First-principles data

| compound | space group | system | theory | remark | result |
|---|---|---|---|---|---|
| trigonal In3AlN3P | P3m1 | - | r2SCAN | without LO-TO splitting | highest Γ-point phonon frequency 696 cm-1 |
| MgAg2SiSe4 | I-4 | - | PBEsol | without LO-TO splitting | highest Γ-point phonon frequency 389 cm-1 |
| trigonal MgZn5S3Se3 | P3m1 | - | PBEsol | - | volume per atom 21.3 Å^3/atom |
| trigonal KGeAs | P3m1 | - | PET-OMat-S (machine-learned potential) | without LO-TO splitting | highest Γ-point phonon frequency 244 cm-1 |
| tetragonal In4GeBi2S | I-42m | on the lattice of In4GeSb2S | PBEsol | - | lowest zone-center optical phonon frequency (negative if imaginary) 17.02 cm-1 |
| orthorhombic Au3In | Pmmn | +1.5% biaxial strain in the (001) plane | HSE06 | doubtful | elastic strain energy 3.790 meV atom⁻¹ |
| Ir2NiGa | P4/mmm | - | LDA | - | electronic DOS in a window of about ±0.2 eV centered on the Fermi energy 0.787 states/eV per atom; mean magnitude of the group velocity on the Fermi surface 3.371 10⁵ m/s |
| monoclinic BaBi2O4 | C2/m | - | r2SCAN | - | lowest zone-center optical phonon frequency (negative if imaginary) 63.52 cm-1; direction-averaged optical dielectric constant 4.483; isotropically averaged refractive index n(λ → ∞) 2.117 |
| hexagonal Zr3RhGa3Ge2 | P-62m | - | optB88-vdW | - | electronic DOS in a window of about ±0.2 eV centered on the Fermi energy 0.763 states/eV per atom |
| cubic Be3HgTe4 | P-43m | +1.5% biaxial strain in the (110) plane | PET-OMAD-S (machine-learned potential) | - | elastic strain energy 3.646 meV atom⁻¹; mean biaxial stress (tension positive) 1.514 GPa |
| rhombohedral BaPdZnAl | R3m | - | PET-OMat-S (machine-learned potential) | - | volume per atom 25.3 Å^3/atom |
| tetragonal Cd3Pt4Ag | I4/mmm | - | PBEsol | - | lowest zone-center optical phonon frequency (negative if imaginary) 72.46 cm-1 |